Calculated properties

According to r²SCAN, Si substituting for Ga in Sc3Rh4Ga (R-3m) (1 in 4) has a density of electronic states g(E) within roughly 0.4 eV on either side of the Fermi level of 0.379 states/eV per atom.
According to GAM, a substitutional Zn impurity at the Fe site in tetragonal Ni5PdPtFe (P4/mmm) (1 in 4) has a density of electronic states g(E) within roughly 0.4 eV on either side of the Fermi level of 1.126 states/eV per atom, a spin polarization around the Fermi energy of -64.47 %, a total spin moment ms of the cell of 23.81 Bohr magnetons and a maximum atom-resolved spin moment of 3.062 Bohr magnetons.
According to r²SCAN+SOC, neutral N in an interstitial position in rhombohedral ZnPt3Ca2 (R-3m) (24-atom cell) has a density of electronic states g(E) within roughly 0.4 eV on either side of the Fermi level of 0.349 states/eV per atom.
According to r²SCAN+rVV10, a substitutional W impurity at the Tc site in orthorhombic TcBr3 (Pmmn) (25% W) has a density of electronic states g(E) within roughly 0.4 eV on either side of the Fermi level of 0.771 states/eV per atom.
According to GGA-PBEsol, tetragonal BiIn (I4/m) has a density of electronic states g(E) within roughly 0.4 eV on either side of the Fermi level of 0.515 states/eV per atom.
According to r²SCAN, Hf substituting for Sr in Sr2CoPdN (P4/mmm) (1 in 12) has a density of electronic states g(E) within roughly 0.4 eV on either side of the Fermi level of 0.449 states/eV per atom.
According to HISS, Ti substituting for Mo in beta-MoB2 (R-3m) (1 in 8) has a density of electronic states g(E) within roughly 0.4 eV on either side of the Fermi level of 0.217 states/eV per atom.
At the GGA-PBEsol level, a neutral Co-site vacancy (site 1 of 4) in tetragonal Co9V2Ti (P4/mmm) (48-atom cell) shows a density of electronic states g(E) within roughly 0.4 eV on either side of the Fermi level of 1.166 states/eV per atom.